First-principles data

Within BEEF-vdW, a tellurium atom occupying a phosphorus lattice site (site 1 of 2) in trigonal In2NP (P3m1, No. 156) (sublattice concentration 1/8) is found to have an energy of substitution of 0.4 eV.
A neutral barium monovacancy in monoclinic AgBaInP2 (C2/m, No. 12) (30-atom host supercell, chemical potentials taken from the elemental phases) was studied in TPSS (remark: doubtful: it includes the strain energy of another functional's geometry), where its formation enthalpy equals 3.8 eV.
A gallium atom occupying an indium lattice site in rhombohedral InMn2O6Sc (R3, No. 146) (sublattice concentration 1/4) was studied in HSE06, where its calculated energy separation between the highest filled and lowest empty states equals 1.019 eV, its net spin magnetization integrated over the cell equals 32 μB and its maximum local spin moment equals 4.416 μB.
A neutral gallium interstitial in monoclinic Ga2La2Zn (C2/m, No. 12) (30-atom host supercell) was studied in HSE06, where its DOS within ~0.4 eV of E_F equals 0.467 states/eV per atom.
A zirconium atom occupying a lanthanum lattice site in orthorhombic LaNiO4Sr (Cmcm, No. 63) (sublattice concentration 1/4) was studied in HSE06 (remark: doubtful: the cell isn't fully relaxed), where its energy of substitution equals -3.5 eV.
Within PBEsol+D3, a neutral tin-on-gold antisite defect in hexagonal AuNa2Sn3 (P6_3/mmc, No. 194) (24-atom host supercell) is found to have a calculated energy separation between the highest filled and lowest empty states of 0.000 eV.
A molybdenum atom occupying a manganese lattice site in tetragonal CdFe2Mn (P4/mmm, No. 123) (sublattice concentration 1/8) was studied in PET-OMat-S (machine-learned potential), where its energy of substitution equals 0.6 eV.
Within r2SCAN, monoclinic MoN4Sc3 (P2/c, No. 13) is found to have a DOS within ~0.4 eV of E_F of 0.184 states/eV per atom.
Within PBEsol, Ca4LaSe5 (I4/mmm) is found to have a DOS within ~0.2 eV of E_F of 0.166 states/eV per atom, a polycrystalline shear modulus in the Voigt-Reuss-Hill approximation of 35.17 GPa, a VRH Young's modulus of 87.58 GPa, a second-order elastic constant C11 of 102.5 GPa, a second-order elastic constant C12 of 53.18 GPa and a second-order elastic constant C13 of 18.56 GPa.
A (101)-oriented film of FePdPt4 (~11 Å thick, outermost Pt replaced by Ni) was studied in PBEsol, where its DOS within ~0.2 eV of E_F equals 1.366 states/eV per atom, its spin polarization near E_F equals -16.86 % and its maximum local spin moment equals 3.048 μB.
Within vdW-DF2, a (110)-oriented film of Ag8Au (film thickness ~12 Å, {100}-oriented with respect to the parent cubic axes) is found to have a calculated band gap E_g of 0.0 eV.
Within LDA, Co substituting for Cu in Ag2CuSnSe4 (I-4) (1 in 4) (remark: doubtful: it includes the strain energy of another functional's geometry) is found to have an energy of substitution of 0.4 eV.